First-principles data

[GGA-PBEsol] Ti4Co in Ibam: density of states within about 0.2 eV of the Fermi level = 1.346 states/eV per atom
[EAM (force field)] Co-Cu compound Co₄Cu₃ in R3̄m, no. 166: shear modulus (Hill average) = 58.86 GPa, Young's modulus (Hill average) = 155.4 GPa, elastic constant C11 = 252.4 GPa, elastic constant C12 = 106.4 GPa, elastic constant C13 = 79.58 GPa, elastic constant C33 = 263.1 GPa
[GGA-PBEsol] Fe-Pd compound Fe₂Pd₇ in P3̄1m, no. 162, in the unit cell of Fe₂Ni₇: net moment = 0.78 μB/atom
[EAM (force field)] W-Ag compound W₅Ag₃ in C2/m, no. 12: bulk modulus = 243 GPa
[rVV10] Fe-Ni compound Fe₇Ni₂ in P3̄m1, no. 164: density of states within about 0.2 eV of the Fermi level = 1.163 states/eV per atom, spin polarisation near the Fermi level = -67.54 %, shear modulus (Hill average) = 72.41 GPa, Young's modulus (Hill average) = 191.0 GPa, elastic constant C11 = 306.6 GPa, elastic constant C12 = 130.0 GPa
[PBEsol+D3(BJ)] tin lead germanide SnPbGe₂ in Pmc2₁, no. 26: density of states within about 0.2 eV of the Fermi level = 0.100 states/eV per atom
[HSE] Ta-W-Co compound Ta₂W₃Co₄ in P3̄m1, no. 164: calculated band gap = 0.00 eV
[HSE] titanium manganese chromium oxide TiMnCrO₆ in P312, no. 149, [0001]–[11̄00] shear strain: +3.6% (remark: not the ground state): net moment = 0.56 μB/atom